Calculated properties

compound; case; method; remark; result
atomic hydrogen occupying a subsurface interstice of the stepped Mo(321) facet; adsorbate density 14.4 H nm⁻² (8/cell), lowest-energy position of the weakest-bound atom for depths from 2.15 to 4.3 Å, remaining adsorbates on the surface; r2SCAN+rVV10 on rescaled rev-vdW-DF2 geometries; the same calculation in rev-vdW-DF2 missed its lab check on pure metals; energy with respect to surface-adsorbed H 1.09 eV
gaseous Ti(NMe2); name: (dimethylamido)titanium; ωB97M-V//ωB97X-D3(BJ); not checked against measurements; VDE (anion) 0.78 eV